{"compound": "trigonal TiMn2S6", "space_group": "P-3m1", "method": "r2SCAN+rVV10", "electron effective mass mn* (density of states) [m_0]": 2.8, "conduction band effective density of states Nc at 300 K [cm^-3]": 1.1e+20, "energy offset of the next same-spin conduction band [eV]": 0.30, "opposite-spin CB edge relative to the overall CB minimum [eV]": 0.01, "hole effective mass [m_0]": 0.83, "mh* (DOS) [m_0]": 2.1}
{"compound": "cubic GdTlCs2F6", "space_group": "Fm-3m", "method": "r2SCAN", "electron effective mass mn* (density of states) [m_0]": 30, "conduction band effective density of states Nc at 300 K [cm^-3]": 4e+21, "energy offset of the next same-spin conduction band [eV]": 0.14, "opposite-spin CB edge relative to the overall CB minimum [eV]": 0.23, "hole effective mass [m_0]": 1.0, "mh* (DOS) [m_0]": 1.5}
{"compound": "triclinic C16H16N2O2", "space_group": "P-1", "method": "r2SCAN+rVV10", "electron effective mass mn* (density of states) [m_0]": 3.8, "conduction band effective density of states Nc at 300 K [cm^-3]": 1.8e+20, "energy separation between the two lowest conduction bands [eV]": 1.04, "hole effective mass [m_0]": 3.9, "mh* (DOS) [m_0]": 4.4, "effective DOS Nv (T = 300 K) [cm^-3]": 2.3e+20}
{"compound": "rhombohedral bismuth telluride (Bi2Te3)", "space_group": "R3m", "method": "r2SCAN+rVV10", "electron effective mass mn* (density of states) [m_0]": 0.14, "conduction band effective density of states Nc at 300 K [cm^-3]": 1.3e+18, "energy separation between the two lowest conduction bands [eV]": 0.63, "hole effective mass [m_0]": 0.27, "mh* (DOS) [m_0]": 0.25, "effective DOS Nv (T = 300 K) [cm^-3]": 3.1e+18, "measured": "Bi2Te3 (R-3m): hole mass = 0.21 m_e (300 K)"}
{"compound": "Na2BaThF8", "space_group": "C2", "method": "r2SCAN", "electron effective mass mn* (density of states) [m_0]": 0.70, "conduction band effective density of states Nc at 300 K [cm^-3]": 1.5e+19, "energy separation between the two lowest conduction bands [eV]": 0.18, "hole effective mass [m_0]": 14, "mh* (DOS) [m_0]": 12, "effective DOS Nv (T = 300 K) [cm^-3]": 1e+21}
{"compound": "orthorhombic CdBaS2", "space_group": "Pnma", "method": "r2SCAN+rVV10", "electron effective mass mn* (density of states) [m_0]": 0.34, "conduction band effective density of states Nc at 300 K [cm^-3]": 4.9e+18, "energy separation between the two lowest conduction bands [eV]": 0.24, "hole effective mass [m_0]": 0.98, "mh* (DOS) [m_0]": 1.9, "effective DOS Nv (T = 300 K) [cm^-3]": 6.8e+19}
{"compound": "hexagonal Cr2Cs3Cl9", "space_group": "P63/mmc", "method": "r2SCAN+U+rVV10", "electron effective mass mn* (density of states) [m_0]": 8.3, "conduction band effective density of states Nc at 300 K [cm^-3]": 6e+20, "energy offset of the next same-spin conduction band [eV]": 0.00, "hole effective mass [m_0]": 22, "mh* (DOS) [m_0]": 13, "effective DOS Nv (T = 300 K) [cm^-3]": 1.1e+21}
{"compound": "monoclinic niobium oxynitride (NbON)", "space_group": "C2/m", "method": "r2SCAN", "electron effective mass mn* (density of states) [m_0]": 1.7, "conduction band effective density of states Nc at 300 K [cm^-3]": 5.7e+19, "energy separation between the two lowest conduction bands [eV]": 0.43, "hole effective mass [m_0]": 2.9, "mh* (DOS) [m_0]": 7.5, "effective DOS Nv (T = 300 K) [cm^-3]": 5.2e+20}
{"compound": "tetragonal CdLiFrTe2", "space_group": "I-4m2", "method": "r2SCAN+rVV10", "electron effective mass mn* (density of states) [m_0]": 0.18, "conduction band effective density of states Nc at 300 K [cm^-3]": 1.9e+18, "energy separation between the two lowest conduction bands [eV]": 1.20, "hole effective mass [m_0]": 1.3, "mh* (DOS) [m_0]": 2.3, "effective DOS Nv (T = 300 K) [cm^-3]": 8.9e+19}
{"compound": "rhombohedral ZnPbK2Cl6", "space_group": "R-3", "method": "r2SCAN+rVV10", "electron effective mass mn* (density of states) [m_0]": 1.0, "conduction band effective density of states Nc at 300 K [cm^-3]": 2.6e+19, "energy separation between the two lowest conduction bands [eV]": 1.21, "hole effective mass [m_0]": 1.1, "mh* (DOS) [m_0]": 2.6, "effective DOS Nv (T = 300 K) [cm^-3]": 1e+20}
{"compound": "triclinic C35H24Cu2N2O14", "space_group": "P-1", "method": "r2SCAN+rVV10", "electron effective mass mn* (density of states) [m_0]": 18, "conduction band effective density of states Nc at 300 K [cm^-3]": 1.9e+21, "energy offset of the next same-spin conduction band [eV]": 0.84, "hole effective mass [m_0]": 3.4, "mh* (DOS) [m_0]": 7.6, "effective DOS Nv (T = 300 K) [cm^-3]": 5.2e+20}
{"compound": "K3Sr2UTe6", "space_group": "C2/m", "method": "r2SCAN+rVV10", "electron effective mass mn* (density of states) [m_0]": 7.3, "conduction band effective density of states Nc at 300 K [cm^-3]": 5e+20, "energy offset of the next same-spin conduction band [eV]": 0.00, "hole effective mass [m_0]": 4.0, "mh* (DOS) [m_0]": 6.4, "effective DOS Nv (T = 300 K) [cm^-3]": 4.1e+20}
{"compound": "orthorhombic zinc orthostannate (Zn2SnO4)", "space_group": "Cmmm", "method": "r2SCAN", "electron effective mass mn* (density of states) [m_0]": 0.21, "conduction band effective density of states Nc at 300 K [cm^-3]": 2.4e+18, "energy separation between the two lowest conduction bands [eV]": 4.58, "hole effective mass [m_0]": 2.6, "mh* (DOS) [m_0]": 7.7, "effective DOS Nv (T = 300 K) [cm^-3]": 5.3e+20}
{"compound": "tetragonal Ca2Ge7O16", "space_group": "P-4b2", "method": "r2SCAN", "electron effective mass mn* (density of states) [m_0]": 0.39, "conduction band effective density of states Nc at 300 K [cm^-3]": 6e+18, "energy separation between the two lowest conduction bands [eV]": 1.33, "hole effective mass [m_0]": 9.9, "mh* (DOS) [m_0]": 12, "effective DOS Nv (T = 300 K) [cm^-3]": 1e+21}
{"compound": "cubic strontium hexafluoroplumbate (SrPbF6)", "space_group": "Fm-3m", "method": "r2SCAN", "electron effective mass mn* (density of states) [m_0]": 1.0, "conduction band effective density of states Nc at 300 K [cm^-3]": 2.7e+19, "energy separation between the two lowest conduction bands [eV]": 4.60, "hole effective mass [m_0]": 7.6, "mh* (DOS) [m_0]": 25, "effective DOS Nv (T = 300 K) [cm^-3]": 3.1e+21}
{"compound": "cubic AlAuZr", "space_group": "F-43m", "method": "r2SCAN", "electron effective mass mn* (density of states) [m_0]": 1.1, "conduction band effective density of states Nc at 300 K [cm^-3]": 3.1e+19, "energy separation between the two lowest conduction bands [eV]": 0.78, "hole effective mass [m_0]": 0.48, "mh* (DOS) [m_0]": 1.7, "effective DOS Nv (T = 300 K) [cm^-3]": 5.6e+19}
{"compound": "orthorhombic MoZr2CeO8", "space_group": "Cmmm", "method": "r2SCAN+U", "electron effective mass mn* (density of states) [m_0]": 28, "conduction band effective density of states Nc at 300 K [cm^-3]": 3.7e+21, "energy offset of the next same-spin conduction band [eV]": 0.10, "hole effective mass [m_0]": 9.4, "mh* (DOS) [m_0]": 9.8, "effective DOS Nv (T = 300 K) [cm^-3]": 7.7e+20}
{"compound": "CsNiO2", "space_group": "C2/c", "method": "r2SCAN+U", "electron effective mass mn* (density of states) [m_0]": 25, "conduction band effective density of states Nc at 300 K [cm^-3]": 3.2e+21, "energy offset of the next same-spin conduction band [eV]": 0.01, "hole effective mass [m_0]": 6.2, "mh* (DOS) [m_0]": 12, "effective DOS Nv (T = 300 K) [cm^-3]": 1.1e+21}
{"compound": "C3H5N3O2", "space_group": "Pna21", "method": "r2SCAN+rVV10", "electron effective mass mn* (density of states) [m_0]": 5.6, "conduction band effective density of states Nc at 300 K [cm^-3]": 3.3e+20, "energy separation between the two lowest conduction bands [eV]": 0.00, "hole effective mass [m_0]": 6.2, "mh* (DOS) [m_0]": 7.6, "effective DOS Nv (T = 300 K) [cm^-3]": 5.2e+20}
{"compound": "monoclinic Ag3SF", "space_group": "P21/c", "method": "r2SCAN", "electron effective mass mn* (density of states) [m_0]": 0.72, "conduction band effective density of states Nc at 300 K [cm^-3]": 1.5e+19, "energy separation between the two lowest conduction bands [eV]": 1.08, "hole effective mass [m_0]": 1.0, "mh* (DOS) [m_0]": 1.3, "effective DOS Nv (T = 300 K) [cm^-3]": 3.6e+19}
{"compound": "orthorhombic AlMg3Sb3", "space_group": "Pnma", "method": "r2SCAN", "electron effective mass mn* (density of states) [m_0]": 0.76, "conduction band effective density of states Nc at 300 K [cm^-3]": 1.7e+19, "energy separation between the two lowest conduction bands [eV]": 0.00, "hole effective mass [m_0]": 0.33, "mh* (DOS) [m_0]": 0.58, "effective DOS Nv (T = 300 K) [cm^-3]": 1.1e+19}
{"compound": "orthorhombic V10BaO15", "space_group": "Cmce", "method": "r2SCAN+U", "electron effective mass mn* (density of states) [m_0]": 11, "conduction band effective density of states Nc at 300 K [cm^-3]": 9.1e+20, "energy offset of the next same-spin conduction band [eV]": 0.00, "mh* (DOS) [m_0]": 24, "effective DOS Nv (T = 300 K) [cm^-3]": 3e+21, "valence-band separation Ev1 − Ev2 within the VBM spin channel [eV]": 0.00}
{"compound": "monoclinic MoK2I4Cl2", "space_group": "C2/m", "method": "r2SCAN+U+rVV10", "electron effective mass mn* (density of states) [m_0]": 1.3, "conduction band effective density of states Nc at 300 K [cm^-3]": 3.8e+19, "energy offset of the next same-spin conduction band [eV]": 2.26, "opposite-spin CB edge relative to the overall CB minimum [eV]": 1.63, "hole effective mass [m_0]": 0.93, "mh* (DOS) [m_0]": 0.97}
{"compound": "orthorhombic ZrInCuSeS2", "space_group": "Cmcm", "method": "r2SCAN", "electron effective mass mn* (density of states) [m_0]": 1.7, "conduction band effective density of states Nc at 300 K [cm^-3]": 5.7e+19, "energy separation between the two lowest conduction bands [eV]": 0.00, "hole effective mass [m_0]": 0.84, "mh* (DOS) [m_0]": 1.7, "effective DOS Nv (T = 300 K) [cm^-3]": 5.5e+19}
{"compound": "NiAs2O4", "space_group": "P42/mbc", "method": "r2SCAN+U", "electron effective mass mn* (density of states) [m_0]": 1.1, "conduction band effective density of states Nc at 300 K [cm^-3]": 2.8e+19, "energy offset of the next same-spin conduction band [eV]": 0.07, "hole effective mass [m_0]": 1.8, "mh* (DOS) [m_0]": 2.1, "effective DOS Nv (T = 300 K) [cm^-3]": 7.6e+19}
{"compound": "monoclinic UNa5O5", "space_group": "C2/m", "method": "r2SCAN+U", "electron effective mass mn* (density of states) [m_0]": 0.78, "conduction band effective density of states Nc at 300 K [cm^-3]": 1.7e+19, "energy offset of the next same-spin conduction band [eV]": 0.85, "mh* (DOS) [m_0]": 34, "effective DOS Nv (T = 300 K) [cm^-3]": 4.9e+21, "valence-band separation Ev1 − Ev2 within the VBM spin channel [eV]": 1.25}
{"compound": "monoclinic PaSc2Cs2S6", "space_group": "C2/m", "method": "r2SCAN+rVV10", "electron effective mass mn* (density of states) [m_0]": 1.5, "conduction band effective density of states Nc at 300 K [cm^-3]": 4.4e+19, "energy offset of the next same-spin conduction band [eV]": 0.14, "opposite-spin CB edge relative to the overall CB minimum [eV]": 0.08, "hole effective mass [m_0]": 37, "mh* (DOS) [m_0]": 9.4}
{"compound": "trigonal K3AcB2O6", "space_group": "P-3m1", "method": "r2SCAN", "electron effective mass mn* (density of states) [m_0]": 0.52, "conduction band effective density of states Nc at 300 K [cm^-3]": 9.5e+18, "energy separation between the two lowest conduction bands [eV]": 2.37, "hole effective mass [m_0]": 2.7, "mh* (DOS) [m_0]": 3.9, "effective DOS Nv (T = 300 K) [cm^-3]": 1.9e+20}
{"compound": "TaMoO4", "space_group": "Cmmm", "method": "r2SCAN+U", "electron effective mass mn* (density of states) [m_0]": 1.1, "conduction band effective density of states Nc at 300 K [cm^-3]": 3.1e+19, "energy offset of the next same-spin conduction band [eV]": 0.92, "hole effective mass [m_0]": 2.2, "mh* (DOS) [m_0]": 3.9, "effective DOS Nv (T = 300 K) [cm^-3]": 2e+20}
{"compound": "tetragonal FeK3O2", "space_group": "P41212", "method": "r2SCAN", "electron effective mass mn* (density of states) [m_0]": 5.1, "conduction band effective density of states Nc at 300 K [cm^-3]": 2.9e+20, "energy offset of the next same-spin conduction band [eV]": 0.00, "hole effective mass [m_0]": 15, "mh* (DOS) [m_0]": 17, "effective DOS Nv (T = 300 K) [cm^-3]": 1.7e+21}
{"compound": "Li4CrRhO6", "space_group": "P1", "method": "r2SCAN+U", "electron effective mass mn* (density of states) [m_0]": 9.4, "conduction band effective density of states Nc at 300 K [cm^-3]": 7.2e+20, "energy offset of the next same-spin conduction band [eV]": 0.05, "hole effective mass [m_0]": 5.7, "mh* (DOS) [m_0]": 6.0, "effective DOS Nv (T = 300 K) [cm^-3]": 3.7e+20}
{"compound": "monoclinic Al3YO6", "space_group": "C2/c", "method": "r2SCAN", "electron effective mass mn* (density of states) [m_0]": 0.52, "conduction band effective density of states Nc at 300 K [cm^-3]": 9.4e+18, "energy separation between the two lowest conduction bands [eV]": 1.03, "hole effective mass [m_0]": 3.1, "mh* (DOS) [m_0]": 4.2, "effective DOS Nv (T = 300 K) [cm^-3]": 2.1e+20}